First-principles data

When FeSiB (Cmcm) is calculated with r2SCAN, the ratio of the two largest principal plasma energies (smaller/larger) is 0.96, the fraction of incident solar radiation absorbed by a flat surface is 46 %, the daylight transmittance at a film thickness of 10 nm is 29 %, the negative of the ratio of the real to the imaginary part of the permittivity at 300 nm is 0.00, the reflectivity R(λ = 300 nm) is 47 % and the polarization contrast in reflectance at 300 nm is 6 points.

We ran r²SCAN+rVV10 on La4SiO2 (R-3m) and found that its ratio of the two largest principal plasma energies (smaller/larger) is 1, its fraction of incident solar radiation absorbed by a flat surface is 45 %, its daylight transmittance at a film thickness of 200 nm is 0.00 %, its negative of the ratio of the real to the imaginary part of the permittivity at 555 nm is 0.47, its reflectivity R(λ = 555 nm) is 53 % and its polarization contrast in reflectance at 555 nm is 8 points.

We ran r2SCAN on SnAg6Mg (P-6m2) and found that its ratio of the two largest principal plasma energies (smaller/larger) is 0.91, its fraction of incident solar radiation absorbed by a flat surface is 19 %, its daylight transmittance at a film thickness of 10 nm is 31 %, its negative of the ratio of the real to the imaginary part of the permittivity at 633 nm is 1.42, its reflectivity R(λ = 633 nm) is 78 % and its polarization contrast in reflectance at 633 nm is 3 points.

We ran r2SCAN on Ta2ZrC (Cmmm) and found that its ratio of the two largest principal plasma energies (smaller/larger) is 0.64, its fraction of incident solar radiation absorbed by a flat surface is 44 %, its daylight transmittance at a film thickness of 200 nm is 0.00 %, its negative of the ratio of the real to the imaginary part of the permittivity at 555 nm is 0.00, its reflectivity R(λ = 555 nm) is 54 % and its polarization contrast in reflectance at 555 nm is 6 points.